DFT results

1. non-crystalline InGaZnO4 formed by cooling at 270 kelvin per picosecond, O atom (bonded to 1 In, 1 Ga and 1 Zn; 2.79 Å from the defect) at an O vacancy holding one H (charge -1; as H on metal; the missing O was bonded to 2 In and 1 Ga; nearest metals Zn at 1.5 Å, In at 1.9 Å, Zn at 2.1 Å, Zn at 2.6 Å and Ga at 3.0 Å): LAK on r²SCAN geometries (remark: such values missed their lab check; a learned potential made the glass; metals trap two of the electrons, and in HSE06 such forms are almost never as stable as charge +1; includes a lasting rearrangement of the glass) ¹⁷O NMR quadrupolar coupling parameter C_Q 5.70 MHz